Zr4AuSnC2 [P-6m2, #187], Pd(Au), 1 in 4 by hybrid DFT (HSE06) -> electronic DOS in a window of about ±0.4 eV centered on the Fermi energy 0.431 states/eV per atom
MgNbRuIr [F-43m], neutral Ru vacancy, 32-atom cell by hybrid DFT (HSE06) -> theoretical energy separation between the highest filled and lowest empty states 0.000 eV
MoPd5, (10-10)-oriented film, about 8 Å thick ({11-20} on the underlying hexagonal axes), with Ni for the outermost Pd by DFT (r2SCAN) -> net spin moment 0.2 Bohr magnetons per atom
Pd3CuGa2 (010) surface [Ibam, #72], 13.1 Å film by MACE-MPA-0 (machine-learned potential) -> surface energy γ 1.0 J/m²
Ru4Ir4Ni (100) surface [I4/mmm, #139], 8.0 Å film by hybrid DFT (HSE06) -> E_vac − EF 4.5 eV
Ni3Ge2 (0001) surface [R-3m, #166], 12.2 Å film by HISS -> E_vac − EF 4.8 eV
Ag5Al3 (11-20) surface [R3m, #160], 5.8 Å film by DFT (r2SCAN) -> mean NN distance 2.682 Å, slab thickness d between the centres of the outermost atoms 4.212 Å, minimum atomic pair distance r_min 2.656 Å
In2Al2AsSb3 [P1], (010) surface, 6.6 Å film by DFT (PBEsol) -> ionization potential 4.8 eV
Ta4Nb3VC8 [P2/m, #10], v(Ta)[0] (site 1 of 3), 32-atom cell by DFT (r2SCAN) -> electronic DOS in a window of about ±0.4 eV centered on the Fermi energy 0.355 states/eV per atom
Ti3C [Immm, #71] by DFT (r2SCAN) -> average volume per atom 15 Å3/atom
Y4FeZn3 [P4/mmm, #123] by DFT (r2SCAN) -> highest spin magnetic moment among all atomic sites 2.823 μB
ScCrO4 [I41/amd], (110) surface, 4.8 Å film by hybrid DFT (HSE06) -> net spin moment 0.2 Bohr magnetons per atom
Ba3Al2Ge4 [C2/m] by PET-MAD-S 1.6+D3(BJ) (machine-learned potential) -> average volume per atom 27 Å3/atom
Hf2S3Te, As(Te) in a sheet, 1 in 6 by hybrid DFT (HSE06) -> theoretical largest spacing between adjacent energy levels near the Fermi level 0.460 eV, theoretical energy separation between the highest filled and lowest empty states 0.000 eV
PdNiTe [Pnma, #62] by PET-OMat-S (machine-learned potential) -> ΔEf -0.2 eV atom⁻¹
MgSiPAs, (010)-oriented film, about 8 Å thick ({110} on the underlying tetragonal axes) by HSE12 -> CBM depth below vacuum 4.0 eV